Relaxed structures from a DFT study of these cases:
- a parallel bilayer of MoSi2N4 in AbBcBbA BcCaCcB stacking; at +4% biaxial strain, sites lettered from the bottom, anions in capitals
- a parallel bilayer of MoSi2N4 midway between AbBcBbA BcCaCcB and AbBcBbA CaAbAaC stacking; at +4% biaxial strain, sites lettered from the bottom, anions in capitals
- a parallel bilayer of MoSi2N4 in AbBcBbA AbBcBbA stacking; at +4% biaxial strain, sites lettered from the bottom, anions in capitals
- a parallel bilayer of MoSi2N4 sliding from AbBcBbA BcCaCcB to AbBcBbA CaAbAaC stacking; at +4% biaxial strain, sites lettered from the bottom, anions in capitals
- a parallel bilayer of MoSi2N4 with its upper layer shifted 1/6 of the cell's long diagonal from AbBcBbA AbBcBbA stacking; at +4% biaxial strain, sites lettered from the bottom, anions in capitals
- a parallel bilayer of MoSi2N4 with its upper layer shifted 5/12 of the cell's long diagonal from AbBcBbA AbBcBbA stacking; at +4% biaxial strain, sites lettered from the bottom, anions in capitals

They can include metastable forms, forms that only their symmetry keeps from distorting, and reference structures, such as a clean host or a free molecule. Many lattices were held, and may come from another functional.

A free-standing sheet (2 Mo, 8 N and 4 Si atoms), relaxed in r2SCAN+rVV10:
14
Lattice="2.6037 -1.5033 0 2.6037 1.5033 0 0 0 31" pbc="T T F"
N 0 0 6.896
Si 1.736 0 7.35
N 1.736 0 9.09
Mo 3.472 0 10.307
N 1.736 0 11.524
Si 1.736 0 13.264
N 0 0 13.716
N 0 0 17.284
Si 1.736 0 17.736
N 1.736 0 19.476
Mo 3.472 0 20.693
N 1.736 0 21.91
Si 1.736 0 23.65
N 0 0 24.104

A free-standing sheet (2 Mo, 8 N and 4 Si atoms), relaxed in r2SCAN+rVV10 with the layers' lateral shift held:
14
Lattice="2.6037 -1.5033 0 2.6037 1.5033 0 0 0 31" pbc="T T F"
N 0.012 0 7.04
Si 1.747 0 7.493
N 1.741 0 9.234
Mo 3.475 0 10.451
N 1.735 0 11.667
Si 1.721 0 13.407
N 5.191 0 13.859
N 0.884 0 17.141
Si 2.617 0 17.593
N 2.605 0 19.333
Mo 4.337 0 20.549
N 2.599 0 21.766
Si 2.593 0 23.507
N 0.857 0 23.96

A free-standing sheet (2 Mo, 8 N and 4 Si atoms), relaxed in r2SCAN+rVV10:
14
Lattice="2.6037 -1.5033 0 2.6037 1.5033 0 0 0 31" pbc="T T F"
N 0 0 7.195
Si 1.736 0 7.649
N 1.736 0 9.389
Mo 3.472 0 10.606
N 1.736 0 11.823
Si 1.736 0 13.563
N 0 0 14.013
N 1.736 0 16.986
Si 3.472 0 17.437
N 3.472 0 19.177
Mo 0 0 20.394
N 3.472 0 21.611
Si 3.472 0 23.351
N 1.736 0 23.805

A free-standing sheet (2 Mo, 8 N and 4 Si atoms), relaxed in r2SCAN+rVV10 with the layers' lateral shift held:
14
Lattice="2.6037 -1.5033 0 2.6037 1.5033 0 0 0 31" pbc="T T F"
N 5.202 0 7.17
Si 1.731 0 7.624
N 1.733 0 9.364
Mo 3.47 0 10.581
N 1.736 0 11.798
Si 1.743 0 13.538
N 0.007 0 13.988
N 2.163 0 17.011
Si 3.901 0 17.463
N 3.905 0 19.203
Mo 0.435 0 20.419
N 3.908 0 21.636
Si 3.91 0 23.376
N 2.174 0 23.83

A free-standing sheet (2 Mo, 8 N and 4 Si atoms), relaxed in r2SCAN+rVV10 with the layers' lateral shift held:
14
Lattice="2.6037 -1.5033 0 2.6037 1.5033 0 0 0 31" pbc="T T F"
N 0 0 7.145
Si 1.735 0 7.599
N 1.735 0 9.34
Mo 3.471 0 10.556
N 1.735 0 11.773
Si 1.737 0 13.513
N 0 0 13.964
N 2.604 0 17.036
Si 4.341 0 17.487
N 4.339 0 19.227
Mo 0.868 0 20.444
N 4.339 0 21.66
Si 4.339 0 23.401
N 2.603 0 23.855

A free-standing sheet (1 Mo, 4 N and 2 Si atoms), relaxed in r2SCAN+rVV10:
7
Lattice="2.6037 -1.5033 0 2.6037 1.5033 0 0 0 31" pbc="T T F"
N 0 0 12.089
Si 1.736 0 12.543
N 1.736 0 14.283
Mo 3.472 0 15.5
N 1.736 0 16.717
Si 1.736 0 18.457
N 0 0 18.911

A free-standing sheet (1 Mo, 4 N and 2 Si atoms), relaxed in r2SCAN+rVV10:
7
Lattice="2.5855 -1.5033 0 2.5855 1.5033 0 0 0 21" pbc="T T F"
N 5.167 0 7.084
Si 1.722 0 7.541
N 1.727 0 9.281
Mo 3.452 0 10.5
N 1.727 0 11.719
Si 1.722 0 13.459
N 5.167 0 13.916

A free-standing sheet (1 Mo, 4 N and 2 Si atoms), relaxed in r2SCAN+rVV10:
7
Lattice="2.622 -1.5033 0 2.622 1.5033 0 0 0 21" pbc="T T F"
N 0.004 0 7.094
Si 1.75 0 7.545
N 1.744 0 9.286
Mo 3.491 0 10.5
N 1.744 0 11.714
Si 1.75 0 13.455
N 0.004 0 13.906

A free-standing sheet (2 Mo, 8 N and 4 Si atoms), relaxed in rev-vdW-DF2:
14
Lattice="2.615 -1.5098 0 2.615 1.5098 0 0 0 31" pbc="T T F"
N 0 0 6.871
Si 1.743 0 7.33
N 1.743 0 9.081
Mo 3.487 0 10.297
N 1.743 0 11.512
Si 1.743 0 13.264
N 0 0 13.721
N 0 0 17.279
Si 1.743 0 17.736
N 1.743 0 19.488
Mo 3.487 0 20.703
N 1.743 0 21.919
Si 1.743 0 23.67
N 0 0 24.129

A free-standing sheet (2 Mo, 8 N and 4 Si atoms), relaxed in rev-vdW-DF2 with the layers' lateral shift held:
14
Lattice="2.615 -1.5098 0 2.615 1.5098 0 0 0 31" pbc="T T F"
N 0.011 0 7.006
Si 1.754 0 7.464
N 1.749 0 9.216
Mo 3.489 0 10.431
N 1.743 0 11.647
Si 1.729 0 13.398
N 5.214 0 13.855
N 0.887 0 17.145
Si 2.628 0 17.602
N 2.616 0 19.353
Mo 4.356 0 20.569
N 2.61 0 21.784
Si 2.604 0 23.536
N 0.861 0 23.994

A free-standing sheet (2 Mo, 8 N and 4 Si atoms), relaxed in rev-vdW-DF2:
14
Lattice="2.615 -1.5098 0 2.615 1.5098 0 0 0 31" pbc="T T F"
N 0 0 7.167
Si 1.743 0 7.626
N 1.743 0 9.377
Mo 3.487 0 10.593
N 1.743 0 11.808
Si 1.743 0 13.559
N 0 0 14.015
N 1.743 0 16.984
Si 3.487 0 17.441
N 3.487 0 19.192
Mo 0 0 20.407
N 3.487 0 21.623
Si 3.487 0 23.375
N 1.743 0 23.833

A free-standing sheet (2 Mo, 8 N and 4 Si atoms), relaxed in rev-vdW-DF2 with the layers' lateral shift held:
14
Lattice="2.615 -1.5098 0 2.615 1.5098 0 0 0 31" pbc="T T F"
N 5.225 0 7.139
Si 1.738 0 7.597
N 1.741 0 9.349
Mo 3.485 0 10.564
N 1.743 0 11.78
Si 1.75 0 13.531
N 0.007 0 13.987
N 2.173 0 17.012
Si 3.918 0 17.469
N 3.922 0 19.22
Mo 0.437 0 20.436
N 3.924 0 21.651
Si 3.927 0 23.403
N 2.184 0 23.861

A free-standing sheet (2 Mo, 8 N and 4 Si atoms), relaxed in rev-vdW-DF2 with the layers' lateral shift held:
14
Lattice="2.615 -1.5098 0 2.615 1.5098 0 0 0 31" pbc="T T F"
N 0 0 7.115
Si 1.743 0 7.573
N 1.743 0 9.325
Mo 3.486 0 10.54
N 1.743 0 11.756
Si 1.745 0 13.507
N 0.001 0 13.964
N 2.616 0 17.036
Si 4.36 0 17.493
N 4.358 0 19.244
Mo 0.871 0 20.46
N 4.358 0 21.675
Si 4.358 0 23.427
N 2.615 0 23.885

A free-standing sheet (1 Mo, 4 N and 2 Si atoms), relaxed in rev-vdW-DF2:
7
Lattice="2.615 -1.5098 0 2.615 1.5098 0 0 0 31" pbc="T T F"
N 0 0 12.075
Si 1.743 0 12.533
N 1.743 0 14.285
Mo 3.487 0 15.5
N 1.743 0 16.715
Si 1.743 0 18.467
N 0 0 18.925

A free-standing sheet (1 Mo, 4 N and 2 Si atoms), relaxed in rev-vdW-DF2:
7
Lattice="2.5967 -1.5098 0 2.5967 1.5098 0 0 0 21" pbc="T T F"
N 5.189 0 7.069
Si 1.729 0 7.531
N 1.735 0 9.282
Mo 3.467 0 10.5
N 1.735 0 11.718
Si 1.729 0 13.469
N 5.189 0 13.931

A free-standing sheet (1 Mo, 4 N and 2 Si atoms), relaxed in rev-vdW-DF2:
7
Lattice="2.6333 -1.5098 0 2.6333 1.5098 0 0 0 21" pbc="T T F"
N 0.004 0 7.08
Si 1.757 0 7.535
N 1.752 0 9.287
Mo 3.506 0 10.5
N 1.752 0 11.713
Si 1.757 0 13.465
N 0.004 0 13.92

A free-standing sheet (2 Mo, 8 N and 4 Si atoms), relaxed in optB86b-vdW:
14
Lattice="2.6145 -1.5095 0 2.6145 1.5095 0 0 0 31" pbc="T T F"
N 0 0 6.875
Si 1.743 0 7.335
N 1.743 0 9.087
Mo 3.486 0 10.303
N 1.743 0 11.518
Si 1.743 0 13.27
N 0 0 13.73
N 0 0 17.27
Si 1.743 0 17.73
N 1.743 0 19.482
Mo 3.486 0 20.697
N 1.743 0 21.913
Si 1.743 0 23.665
N 0 0 24.125

A free-standing sheet (2 Mo, 8 N and 4 Si atoms), relaxed in optB86b-vdW with the layers' lateral shift held:
14
Lattice="2.6145 -1.5095 0 2.6145 1.5095 0 0 0 31" pbc="T T F"
N 0.011 0 7.007
Si 1.754 0 7.468
N 1.748 0 9.22
Mo 3.489 0 10.435
N 1.743 0 11.651
Si 1.728 0 13.403
N 5.213 0 13.862
N 0.887 0 17.138
Si 2.628 0 17.598
N 2.615 0 19.349
Mo 4.355 0 20.565
N 2.609 0 21.78
Si 2.603 0 23.532
N 0.86 0 23.993

A free-standing sheet (2 Mo, 8 N and 4 Si atoms), relaxed in optB86b-vdW:
14
Lattice="2.6145 -1.5095 0 2.6145 1.5095 0 0 0 31" pbc="T T F"
N 0 0 7.167
Si 1.743 0 7.627
N 1.743 0 9.379
Mo 3.486 0 10.595
N 1.743 0 11.81
Si 1.743 0 13.562
N 0 0 14.02
N 1.743 0 16.979
Si 3.486 0 17.438
N 3.486 0 19.19
Mo 0 0 20.405
N 3.486 0 21.621
Si 3.486 0 23.373
N 1.743 0 23.833

A free-standing sheet (2 Mo, 8 N and 4 Si atoms), relaxed in optB86b-vdW with the layers' lateral shift held:
14
Lattice="2.6145 -1.5095 0 2.6145 1.5095 0 0 0 31" pbc="T T F"
N 5.224 0 7.139
Si 1.738 0 7.599
N 1.74 0 9.351
Mo 3.484 0 10.567
N 1.743 0 11.782
Si 1.75 0 13.534
N 0.007 0 13.992
N 2.172 0 17.007
Si 3.917 0 17.466
N 3.921 0 19.218
Mo 0.437 0 20.433
N 3.924 0 21.649
Si 3.926 0 23.401
N 2.183 0 23.861

A free-standing sheet (2 Mo, 8 N and 4 Si atoms), relaxed in optB86b-vdW with the layers' lateral shift held:
14
Lattice="2.6145 -1.5095 0 2.6145 1.5095 0 0 0 31" pbc="T T F"
N 0 0 7.115
Si 1.743 0 7.575
N 1.743 0 9.327
Mo 3.486 0 10.543
N 1.743 0 11.758
Si 1.745 0 13.51
N 0.001 0 13.969
N 2.615 0 17.031
Si 4.359 0 17.49
N 4.357 0 19.242
Mo 0.871 0 20.457
N 4.357 0 21.673
Si 4.357 0 23.425
N 2.614 0 23.885

A free-standing sheet (1 Mo, 4 N and 2 Si atoms), relaxed in optB86b-vdW:
7
Lattice="2.6145 -1.5095 0 2.6145 1.5095 0 0 0 31" pbc="T T F"
N 0 0 12.072
Si 1.743 0 12.533
N 1.743 0 14.285
Mo 3.486 0 15.5
N 1.743 0 16.715
Si 1.743 0 18.467
N 0 0 18.928

A free-standing sheet (1 Mo, 4 N and 2 Si atoms), relaxed in optB86b-vdW:
7
Lattice="2.5962 -1.5095 0 2.5962 1.5095 0 0 0 21" pbc="T T F"
N 5.188 0 7.067
Si 1.729 0 7.531
N 1.735 0 9.282
Mo 3.467 0 10.5
N 1.735 0 11.718
Si 1.729 0 13.469
N 5.188 0 13.933

A free-standing sheet (1 Mo, 4 N and 2 Si atoms), relaxed in optB86b-vdW:
7
Lattice="2.6328 -1.5095 0 2.6328 1.5095 0 0 0 21" pbc="T T F"
N 0.004 0 7.078
Si 1.757 0 7.535
N 1.751 0 9.287
Mo 3.506 0 10.5
N 1.751 0 11.713
Si 1.757 0 13.465
N 0.004 0 13.922

A free-standing sheet (2 Mo, 8 N and 4 Si atoms), relaxed in LDA:
14
Lattice="2.5926 -1.4968 0 2.5926 1.4968 0 0 0 31" pbc="T T F"
N 0 0 6.871
Si 1.728 0 7.32
N 1.728 0 9.059
Mo 3.457 0 10.258
N 1.728 0 11.458
Si 1.728 0 13.196
N 0 0 13.645
N 0 0 17.355
Si 1.728 0 17.804
N 1.728 0 19.542
Mo 3.457 0 20.742
N 1.728 0 21.941
Si 1.728 0 23.68
N 0 0 24.129

A free-standing sheet (2 Mo, 8 N and 4 Si atoms), relaxed in LDA with the layers' lateral shift held:
14
Lattice="2.5926 -1.4968 0 2.5926 1.4968 0 0 0 31" pbc="T T F"
N 0.008 0 7.047
Si 1.736 0 7.496
N 1.732 0 9.235
Mo 3.459 0 10.434
N 1.728 0 11.634
Si 1.718 0 13.372
N 5.174 0 13.821
N 0.875 0 17.179
Si 2.602 0 17.628
N 2.593 0 19.366
Mo 4.319 0 20.566
N 2.589 0 21.765
Si 2.585 0 23.504
N 0.857 0 23.953

A free-standing sheet (2 Mo, 8 N and 4 Si atoms), relaxed in LDA:
14
Lattice="2.5926 -1.4968 0 2.5926 1.4968 0 0 0 31" pbc="T T F"
N 0 0 7.255
Si 1.728 0 7.704
N 1.728 0 9.443
Mo 3.457 0 10.642
N 1.728 0 11.842
Si 1.728 0 13.581
N 0 0 14.026
N 1.728 0 16.972
Si 3.457 0 17.42
N 3.457 0 19.158
Mo 0 0 20.358
N 3.457 0 21.557
Si 3.457 0 23.296
N 1.728 0 23.745

A free-standing sheet (2 Mo, 8 N and 4 Si atoms), relaxed in LDA with the layers' lateral shift held:
14
Lattice="2.5926 -1.4968 0 2.5926 1.4968 0 0 0 31" pbc="T T F"
N 5.18 0 7.22
Si 1.724 0 7.669
N 1.726 0 9.408
Mo 3.455 0 10.607
N 1.728 0 11.807
Si 1.735 0 13.545
N 0.006 0 13.992
N 2.155 0 17.007
Si 3.885 0 17.455
N 3.888 0 19.194
Mo 0.433 0 20.393
N 3.891 0 21.592
Si 3.893 0 23.331
N 2.164 0 23.781

A free-standing sheet (2 Mo, 8 N and 4 Si atoms), relaxed in LDA with the layers' lateral shift held:
14
Lattice="2.5926 -1.4968 0 2.5926 1.4968 0 0 0 31" pbc="T T F"
N 0 0 7.19
Si 1.728 0 7.639
N 1.728 0 9.378
Mo 3.456 0 10.577
N 1.728 0 11.777
Si 1.73 0 13.515
N 0.001 0 13.963
N 2.593 0 17.037
Si 4.323 0 17.485
N 4.321 0 19.223
Mo 0.864 0 20.423
N 4.321 0 21.622
Si 4.32 0 23.361
N 2.592 0 23.81

A free-standing sheet (1 Mo, 4 N and 2 Si atoms), relaxed in LDA:
7
Lattice="2.5926 -1.4968 0 2.5926 1.4968 0 0 0 31" pbc="T T F"
N 0 0 12.112
Si 1.728 0 12.562
N 1.728 0 14.301
Mo 3.457 0 15.5
N 1.728 0 16.699
Si 1.728 0 18.438
N 0 0 18.888

A free-standing sheet (1 Mo, 4 N and 2 Si atoms), relaxed in LDA:
7
Lattice="2.5744 -1.4968 0 2.5744 1.4968 0 0 0 21" pbc="T T F"
N 5.144 0 7.107
Si 1.715 0 7.56
N 1.72 0 9.298
Mo 3.438 0 10.5
N 1.72 0 11.702
Si 1.715 0 13.44
N 5.144 0 13.893

A free-standing sheet (1 Mo, 4 N and 2 Si atoms), relaxed in LDA:
7
Lattice="2.6107 -1.4968 0 2.6107 1.4968 0 0 0 21" pbc="T T F"
N 0.004 0 7.118
Si 1.742 0 7.564
N 1.737 0 9.303
Mo 3.476 0 10.5
N 1.737 0 11.697
Si 1.742 0 13.436
N 0.004 0 13.882

A free-standing sheet (2 Mo, 8 N and 4 Si atoms), relaxed in r2SCAN+rVV10 with the layers' lateral shift held:
14
Lattice="2.6037 -1.5033 0 2.6037 1.5033 0 0 0 31" pbc="T T F"
N 2.603 1.491 7.102
Si 1.735 -0.012 7.556
N 1.735 -0.006 9.297
Mo 3.471 -0.003 10.514
N 1.735 0.001 11.73
Si 1.737 0.015 13.47
N 2.604 -1.486 13.922
N 2.604 0.359 17.078
Si 4.341 0.361 17.53
N 4.339 0.375 19.27
Mo 0.868 0.379 20.486
N 4.339 0.382 21.703
Si 4.339 0.388 23.444
N 2.603 0.388 23.898
